[r2SCAN+rVV10] Fe4Pt (I4/m), Co substituting for Pt, 1 in 5 (remark: doubtful: it includes the strain energy of another functional's geometry): substitution energy = 0.26 eV
[r2SCAN meta-GGA] IrPd3Al4 (R3), Si replacing Al (next to 6 Al, 2 Ir and 5 Pd), 1/16 substitution: substitution energy = 0.49 eV
[HSE06 hybrid DFT] YPd5Si (P4/mmm), Cu substituting for Pd (12-fold site), 1 in 20: substitution energy = 1.36 eV
[optB86b-vdW] Rb2Sb2Al2O7 (P-3m1), F replacing O (5-fold site), 1/14 substitution (remark: doubtful: it includes the strain energy of another functional's geometry): substitution energy = 0.08 eV